DFT results

LaAu2Cd2 in I4/mmm, constrained to the LaAu2Ag2 lattice by GGA-PBEsol → nearest-neighbor distance averaged over all atoms 2.828 Å, average of the 8 shortest interatomic distances from the Cd site 2.822 Å
KNaLiAs in R3m, constrained to the KNaLiP lattice by r²SCAN → nearest-neighbor distance averaged over all atoms 2.859 Å, average of the 6 shortest interatomic distances from the As site 2.757 Å
Ni2CuAl3 in P-3m1, on the lattice of Pd2CuAl3 by GGA-PBEsol → nearest-neighbor distance averaged over all atoms 2.573 Å, average of the 8 shortest interatomic distances from the Ni site 2.606 Å
VNi3 in I4/mmm, constrained to the TaNi3 lattice by r²SCAN → nearest-neighbor distance averaged over all atoms 2.545 Å, average of the 12 shortest interatomic distances from the V site 2.571 Å
Ruddlesden-Popper Sr2TiO4 in I4/mmm, +4.5% shear strain between [100] and [001] by r²SCAN → nearest-neighbor distance averaged over all atoms 2.110 Å, shortest Ti–X distance (X in the first shell) 1.944 Å, maximum first-shell bond length around titanium 1.986 Å
In5Ni in P4/mmm by r²SCAN (remark: doubtful) → nearest-neighbor distance averaged over all atoms 2.924 Å
D019 Fe3Ga, under uniaxial strain of +1.6% in the [0001] direction, other dimensions fixed by GGA-PBEsol → nearest-neighbor distance averaged over all atoms 2.470 Å, shortest Fe–X distance (X in the first shell) 2.444 Å, maximum first-shell bond length around iron 2.649 Å
Co2ZnSn in Fm-3m, +2.4% (110) biaxial strain, out-of-plane dimension fixed by r²SCAN → nearest-neighbor distance averaged over all atoms 2.596 Å, shortest Co–X distance (X in the first shell) 2.592 Å, maximum first-shell bond length around cobalt 2.647 Å
NaGaGe in P63/mmc, on the lattice of NaGaSi by HSE → nearest-neighbor distance averaged over all atoms 2.696 Å, average of the 3 shortest interatomic distances from the Ge site 2.374 Å
hexagonal lithium peroxide, under uniaxial strain of -1.5% in the [11-20] direction, other dimensions fixed by r²SCAN → nearest-neighbor distance averaged over all atoms 1.775 Å, shortest O–X distance (X in the first shell) 1.537 Å, maximum first-shell bond length around oxygen 1.537 Å
Rb2HfBr4I2 in C2/m, under uniaxial strain of +2.4% in the [010] direction, other dimensions fixed by r²SCAN → nearest-neighbor distance averaged over all atoms 2.903 Å, shortest I–X distance (X in the first shell) 2.873 Å, maximum first-shell bond length around iodine 2.873 Å
ZrPdNiGa in F-43m, constrained to the ZrPdNiSn lattice by r²SCAN → nearest-neighbor distance averaged over all atoms 2.791 Å, average of the 8 shortest interatomic distances from the Ga site 2.791 Å